## Ba₃Sc₄O₉ in R-3m
hybrid DFT (HSE06) results
lattice parameter a: 5.779 Å
c lattice constant: 23.80 Å
density: 5.325 g/cm3
average nearest-neighbour interatomic distance: 2.189 Å
average bond length from Ba to its 9 closest atoms: 2.890 Å

## Te₄Sb₃AsSe₂ in Cm
PET-OMat-S+D3(BJ) (machine-learned potential) results
incompressibility: 33 GPa

## MnP-type NiSi in Pnma, uniaxial [100] strain of +2%, laterally clamped
SevenNet-l3i5 (machine-learned potential) results
E(ε) − E(0): 3.486 meV/atom
σ (uniaxial, tension positive): 4.450 GPa

## Ga2AlBP4 in I-42m
r2SCAN+D3(BJ) results
mean electronic dielectric constant ε∞: 9.214
n_avg (long-wavelength limit, mean over directions): 3.035

## Nb₂S in P4/nmm, +1% strain applied along the [110] axis
HSEsol results
DOS within ~0.2 eV of EF: 0.471 states/eV per atom

## InSbSSe₂ in P3m1
rVV10 results
theoretical smallest valence-to-conduction band gap at the same k-point: 0.456 eV

## Nb₂MoCo in P4/mmm, uniaxial [001] strain of +3.6%, laterally clamped
DFT (r2SCAN) results
theoretical bandgap energy: 0.00 eV

## MnRe₃Ga₄Si₄ in I4mm
PET-MAD-S 1.6 (machine-learned potential) results
average volume per atom: 13.3 Å³ per atom